Calculated properties

1. ScSF (space group P4/nmm), using the YSF cell parameters: HSE06 calculated smallest valence-to-conduction band gap at the same k-point 1.927 eV